Computed values

Zn2SiO4 [No. 122], under uniaxial strain of -3% in the [001] direction, other dimensions fixed by TPSS (remark: doubtful) → harmonic average of the effective mass of holes over crystal directions 2.566 m_0